DFT results

Calculations on TiGe2O6 [C222] with rSCAN (remark: doubtful: it includes the strain energy of another functional's geometry) yield a ΔHf of -2.2 eV/atom.

Calculations on Ta3WMo2 [Amm2] with DFT-PBEsol yield a density of states within about 0.4 eV of the Fermi energy of 0.677 states/eV per atom and an energy of mixing ΔE_mix (reference states: W2Mo and Ta2Mo, both in space group Fmmm) of -35.44 meV/atom.

Calculations on Pt2Sn3 [P63/mmc] with DFT-PBEsol yield a density of states within about 0.4 eV of the Fermi energy of 0.300 states/eV per atom.

Calculations on TiPdSi2 [Pmn21] with DFT-PBE yield a K0 of 143 GPa.

Calculations on the (10-10) face of TaNbC2 [R-3m] (film thickness 5.4 Å) with DFT-PBE yield an E_vac − EF of 3.8 eV.

Calculations on TiCoNi2Al2 [Amm2] with SevenNet-l3i5 (machine-learned potential) (remark: doubtful: it relaxed to a cell whose proportions differ from the given one's by over 8%) yield a ΔHf of -0.6 eV/atom.

Calculations on Au on the Ge site in GeSb2Te4 (GST124) [R-3m] (on 1 of 4 sublattice sites) with TPSS (remark: doubtful: it includes the strain energy of another functional's geometry) yield a substitutional energy of 0.0 eV.

With PBEsol+D3(BJ), we obtain for a neutral Se antisite on the Sb site in rhombohedral antimony selenide [R-3m] (in the selenium-rich limit, using a cell of 35 atoms) (remark: doubtful: it includes the strain energy of another functional's geometry) an E_f of 1.0 eV.

With PBE+D4, we obtain for Al4BAs5 [Imm2] (remark: doubtful: it includes the strain energy of another functional's geometry) a ΔHf of -0.2 eV/atom.

Calculations on N substituting for O (1-fold site) in tetragonal PbTiO3 [P4mm] (16.7% N) with SCAN yield a calculated maximum gap around the Fermi energy of 0.925 eV and a calculated energy separation between the highest filled and lowest empty states of 0.000 eV.

Calculations on CsRbHfF6 [P3m1] with DFT-PBEsol yield an electron effective mass m* of 0.51 m0.

With PBE+D3(BJ), we obtain for a neutral Zn monovacancy in Mg2ZnO3 [Immm] (biaxial ε∥ = +1.5% in (001) ({110} in cubic indices), 30 atoms/cell) a calculated maximum gap around the Fermi energy of 3.289 eV and a calculated energy separation between the highest filled and lowest empty states of 0.000 eV.